Calculated properties

amorphous Ga-Zn-O with Ga:Zn = 5:1, O atom (neighbours Ga at 1.79 Å (which has 3 O), Ga at 1.92 Å (5 O), Ga at 2.02 Å (5 O); 3.16 Å from the defect) at an O vacancy with one H 2.2 Å away (charge 0; as H on metal; the missing O was bonded to 2 Ga and 1 Zn; the metals nearest to the vacant site are Ga at 1.8 Å, Ga at 2.0 Å, Zn at 2.4 Å, Ga at 3.1 Å and Ga at 3.1 Å) / LAK on r2SCAN geometries (remark: not checked against measurements; a learned potential made the glass; this form is never the stable one in HSE06) / ¹⁷O isotropic hfcc -39.1 MHz / principal ¹⁷O hyperfine coupling constant of smallest magnitude -23.0 MHz / ¹⁷O hyperfine principal value (intermediate in magnitude) -23.5 MHz / principal ¹⁷O hyperfine coupling constant of largest magnitude -70.9 MHz
amorphous Ga-Zn-O with Ga:Zn = 2:1, O atom (neighbours Ga at 1.90 Å (which has 3 O), Zn at 1.99 Å (4 O), Ga at 2.14 Å (5 O), Zn at 2.15 Å (4 O); 5.56 Å from the defect) at an O vacancy holding one H (charge 0; as H on metal; the missing O was bonded to 2 Ga and 1 Zn; nearest metals Ga at 1.8 Å, Ga at 1.8 Å, Zn at 2.2 Å, Ga at 3.0 Å and Zn at 3.1 Å) / LAK on r2SCAN geometries (remark: not checked against measurements; a learned potential made the glass; this form is never the stable one in HSE06) / ¹⁷O isotropic hfcc -49.5 MHz / principal ¹⁷O hyperfine coupling constant of smallest magnitude -39.4 MHz / ¹⁷O hyperfine principal value (intermediate in magnitude) -39.5 MHz / principal ¹⁷O hyperfine coupling constant of largest magnitude -69.5 MHz
amorphous In-Ga-O with In:Ga = 1:2, O atom (neighbours Ga at 1.80 Å (which has 3 O), Ga at 1.89 Å (4 O); 1.94 Å from the defect) at an O vacancy with one H 3.7 Å away (charge 0; as H on metal; the missing O was bonded to 3 Ga; the metals nearest to the vacant site are Ga at 1.8 Å, Ga at 1.9 Å, In at 2.7 Å, Ga at 2.9 Å and Ga at 3.8 Å) / r2SCAN (remark: not checked against measurements; a learned potential made the glass; this form is never the stable one in HSE06) / ¹⁷O isotropic hfcc -94.0 MHz / principal ¹⁷O hyperfine coupling constant of smallest magnitude -83.0 MHz / ¹⁷O hyperfine principal value (intermediate in magnitude) -84.0 MHz / principal ¹⁷O hyperfine coupling constant of largest magnitude -114 MHz
amorphous In-Ga-Zn-O (In:Ga:Zn = 1:3:2), O atom (neighbours Ga at 1.85 Å (which has 4 O), Ga at 2.13 Å (5 O), In at 2.22 Å (4 O), In at 2.61 Å (4 O); 2.95 Å from the defect) at an O vacancy with one H 2.4 Å away (charge 0; as H on metal; the missing O was bonded to 2 In, 1 Ga and 1 Zn; the metals nearest to the vacant site are In at 2.0 Å, In at 2.1 Å, Ga at 2.2 Å, Zn at 2.5 Å and Zn at 3.6 Å) / r2SCAN (remark: not checked against measurements; a learned potential made the glass; this form is never the stable one in HSE06) / ¹⁷O isotropic hfcc -134 MHz / principal ¹⁷O hyperfine coupling constant of smallest magnitude -121 MHz / ¹⁷O hyperfine principal value (intermediate in magnitude) -122 MHz / principal ¹⁷O hyperfine coupling constant of largest magnitude -160 MHz
amorphous In-Ga-Zn-O (In:Ga:Zn = 1:3:6), O atom (neighbours Ga at 1.90 Å (which has 3 O), Ga at 2.02 Å (5 O), Ga at 2.04 Å (4 O), Zn at 2.06 Å (4 O); 3.06 Å from the defect) at an O vacancy holding one H (charge 0; as H on metal; the missing O was bonded to 1 Ga and 3 Zn; nearest metals Zn at 1.8 Å, Zn at 2.0 Å, Ga at 2.2 Å, Zn at 2.5 Å and Zn at 3.2 Å) / r2SCAN (remark: not checked against measurements; a learned potential made the glass; this form is never the stable one in HSE06) / ¹⁷O isotropic hfcc -70.2 MHz / principal ¹⁷O hyperfine coupling constant of smallest magnitude -60.6 MHz / ¹⁷O hyperfine principal value (intermediate in magnitude) -60.8 MHz / principal ¹⁷O hyperfine coupling constant of largest magnitude -89.3 MHz
amorphous In-Ga-Zn-O (In:Ga:Zn = 4:2:3), O atom (neighbours Ga at 1.88 Å (which has 4 O), Ga at 1.97 Å (2 O), In at 2.12 Å (5 O), Zn at 2.31 Å (4 O); 2.64 Å from the defect) at an O vacancy holding one H (charge 0; as H on metal; the missing O was bonded to 1 In, 1 Ga and 1 Zn; nearest metals Ga at 2.1 Å, Zn at 2.2 Å, In at 2.5 Å, Zn at 3.0 Å and Zn at 3.5 Å) / LAK on r2SCAN geometries (remark: not checked against measurements; a learned potential made the glass; it may ionize in a larger cell; this form is never the stable one in HSE06) / ¹⁷O isotropic hfcc -39.3 MHz / principal ¹⁷O hyperfine coupling constant of smallest magnitude -29.9 MHz / ¹⁷O hyperfine principal value (intermediate in magnitude) -30.2 MHz / principal ¹⁷O hyperfine coupling constant of largest magnitude -57.8 MHz
amorphous InGaZnO4 of low density (4.75 g/cm³), O atom (neighbours Ga at 1.82 Å (which has 4 O), Ga at 1.88 Å (4 O), In at 2.22 Å (4 O); 4.44 Å from the defect) at interstitial H (charge 0; as a hydroxyl; nearest metals Ga at 2.4 Å, Zn at 2.6 Å, In at 2.7 Å, Ga at 3.2 Å and Zn at 3.2 Å) / LAK on r2SCAN geometries (remark: not checked against measurements; a learned potential made the glass; it may ionize in a larger cell) / ¹⁷O isotropic hfcc -74.4 MHz / principal ¹⁷O hyperfine coupling constant of smallest magnitude -68.5 MHz / ¹⁷O hyperfine principal value (intermediate in magnitude) -68.9 MHz / principal ¹⁷O hyperfine coupling constant of largest magnitude -85.9 MHz
amorphous In-Ga-Zn-O (In:Ga:Zn = 1:2:1), O atom (neighbours Ga at 1.85 Å (which has 3 O), Zn at 1.90 Å (4 O), In at 2.05 Å (5 O); 3.2 Å from the defect) at an O vacancy holding one H (charge 0; as H on metal; the missing O was bonded to 2 Ga and 1 Zn; nearest metals Zn at 1.7 Å, Ga at 1.9 Å, Ga at 1.9 Å, Ga at 3.1 Å and Zn at 3.3 Å) / r2SCAN (remark: not checked against measurements; a learned potential made the glass; it may ionize in a larger cell; this form is never the stable one in HSE06) / ¹⁷O isotropic hfcc -90.0 MHz / principal ¹⁷O hyperfine coupling constant of smallest magnitude -79.0 MHz / ¹⁷O hyperfine principal value (intermediate in magnitude) -80.0 MHz / principal ¹⁷O hyperfine coupling constant of largest magnitude -111 MHz
amorphous In-Ga-Zn-O (In:Ga:Zn = 2:1:1), O atom (neighbours Ga at 1.91 Å (which has 4 O), In at 2.21 Å (5 O), In at 2.22 Å (6 O), In at 2.29 Å (6 O); 3.23 Å from the defect) at an O vacancy holding one H (charge 0; as H on metal; the missing O was bonded to 2 In and 1 Ga; nearest metals In at 1.7 Å, Ga at 2.0 Å, In at 2.2 Å, Zn at 3.8 Å and In at 3.9 Å) / HSE06 on r2SCAN geometries (remark: not checked against measurements; a learned potential made the glass; it may ionize in a larger cell; this form is never the stable one in HSE06) / ¹⁷O isotropic hfcc -75.0 MHz / principal ¹⁷O hyperfine coupling constant of smallest magnitude -62.0 MHz / ¹⁷O hyperfine principal value (intermediate in magnitude) -62.0 MHz / principal ¹⁷O hyperfine coupling constant of largest magnitude -101 MHz
amorphous In-Ga-Zn oxide (In:Ga:Zn = 3:2:1), O atom (neighbours In at 2.09 Å (which has 4 O), In at 2.10 Å (5 O), In at 2.14 Å (6 O); 2.94 Å from the defect) at an O vacancy with one H 3.3 Å away (charge 0; as H on metal; the missing O was bonded to 1 Ga and 3 Zn; the metals nearest to the vacant site are Ga at 1.7 Å, In at 1.9 Å, Zn at 2.2 Å, Ga at 3.3 Å and In at 3.8 Å) / r2SCAN (remark: not checked against measurements; a learned potential made the glass; this form is never the stable one in HSE06) / ¹⁷O isotropic hfcc -66.4 MHz / principal ¹⁷O hyperfine coupling constant of smallest magnitude -54.2 MHz / ¹⁷O hyperfine principal value (intermediate in magnitude) -54.5 MHz / principal ¹⁷O hyperfine coupling constant of largest magnitude -90.4 MHz
amorphous In-Ga-O with In:Ga = 1:5, O atom (neighbours Ga at 1.85 Å (which has 4 O), Ga at 1.95 Å (5 O), In at 2.13 Å (3 O); 2.87 Å from the defect) at an O vacancy (charge +1; the missing O was bonded to 1 In and 2 Ga; nearest metals In at 2.1 Å, Ga at 2.2 Å, Ga at 2.4 Å, Ga at 2.8 Å and Ga at 2.8 Å) / r2SCAN (remark: not checked against measurements; a learned potential made the glass; this form is never the stable one in HSE06) / ¹⁷O isotropic hfcc -116 MHz / principal ¹⁷O hyperfine coupling constant of smallest magnitude -102 MHz / ¹⁷O hyperfine principal value (intermediate in magnitude) -103 MHz / principal ¹⁷O hyperfine coupling constant of largest magnitude -142 MHz
amorphous In-Ga-Zn-O (In:Ga:Zn = 1:1:2), O atom (neighbours Ga at 1.88 Å (which has 4 O), Ga at 1.91 Å (3 O), Zn at 2.01 Å (4 O); 5.33 Å from the defect) at an O vacancy holding one H (charge 0; as H on metal; the missing O was bonded to 2 Ga and 1 Zn; nearest metals Ga at 1.5 Å, Zn at 2.0 Å, In at 3.0 Å, Zn at 3.2 Å and Zn at 3.3 Å) / r2SCAN (remark: not checked against measurements; a learned potential made the glass; this form is never the stable one in HSE06) / ¹⁷O isotropic hfcc -102 MHz / principal ¹⁷O hyperfine coupling constant of smallest magnitude -92.0 MHz / ¹⁷O hyperfine principal value (intermediate in magnitude) -92.0 MHz / principal ¹⁷O hyperfine coupling constant of largest magnitude -121 MHz